DFT results

PET-MAD-S 1.6 (machine-learned potential) predicts that InKTe (space group Cmcm, no. 63) (remark: without LO-TO splitting) has a highest optical phonon frequency at Γ of 179 cm-1.
GGA-PBEsol predicts that CaRh2S6 (space group P-31m) (remark: without LO-TO splitting) has a highest optical phonon frequency at Γ of 345 cm-1.
r²SCAN predicts that BSc3N4 (space group Imm2, no. 44) has an average volume per atom of 12 Å3/atom.
r²SCAN gives Hg2CdMgTe4 (space group P3m1, no. 156) an average volume per atom of 35 Å3/atom.
r²SCAN+D3(BJ)-ATM gives Ca2Ti2SnO8 (space group C2/m) (+1.5% uniaxial strain along [001]) an average volume per atom of 13 Å3/atom.
r²SCAN gives PbHg4S3Se2 (space group C2/m) an electronic density of states near the Fermi level (within about 0.2 eV) of 0.105 states/eV per atom.
Measurements on UPtSn (F-43m) find a Debye temperature of 185 K (MgAgAs type). GGA-PBEsol gives UPtSn (space group F-43m) a θ_D^el of 205.9 K.
SevenNet-l3i5 (machine-learned potential) gives PtNiK4Se4 (space group Cm, no. 8) an E_f of -0.9 eV per atom.
GGA-PBEsol gives V2CuGe (space group Ama2) an average volume per atom of 13 Å3/atom.
As measured, SnTe (Fm-3m) has a refractive index of 6.5. DFT-LDA gives rocksalt SnTe a power reflection coefficient at 589 nm of 74.36 %, a real refractive index (589 nm) of 3.209, a 589 nm extinction coefficient of 5.688, a real refractive index (193 nm) of 1.490 and a 193 nm extinction coefficient of 2.086.
GGA-PBEsol predicts that AgTeO3 (space group P21/m, no. 11) (remark: doubtful) has an electron effective mass of 2.16 m_0.
In the lab, BaO (NaCl type, Fm-3m) shows a smallest direct gap of 3.98 eV (single crystal, 2 K, direct gap at X point). HSE predicts that BaO (space group P63mc) has a theoretical E_g^dir of 3.807 eV.